* Rh3Pt3Au2Zn4 (space group I4/mmm), ε = -2.4% along [001], all other strain components zero: SevenNet-0 (machine-learned potential) lowest optical phonon at the zone centre (negative if imaginary) 61.87 cm⁻¹
* CaIn4Bi2 (space group C2/m): DFT (r2SCAN) lowest optical phonon at the zone centre (negative if imaginary) 23.04 cm⁻¹
* PdIn (space group P63/mmc), constrained to the AuIn lattice: WC lowest optical phonon at the zone centre (negative if imaginary) 98.78 cm⁻¹
* PNO2Cl6 (space group C2/m): rVV10 lowest optical phonon at the zone centre (negative if imaginary) -263.8 cm⁻¹
* KNaAg2Se2 (space group P-3m1): PET-OMAD-S (machine-learned potential) lowest optical phonon at the zone centre (negative if imaginary) 42.89 cm⁻¹
* NaRhSe2 (space group R3m): PET-MAD-S 1.6+D3(BJ) (machine-learned potential) lowest optical phonon at the zone centre (negative if imaginary) 95.39 cm⁻¹
* In3AlP3Sb (space group Cm): DFT (r2SCAN) lowest optical phonon at the zone centre (negative if imaginary) 40.09 cm⁻¹
* HfV2S2Se4 (space group P3m1): r²SCAN+rVV10 lowest optical phonon at the zone centre (negative if imaginary) -96.53 cm⁻¹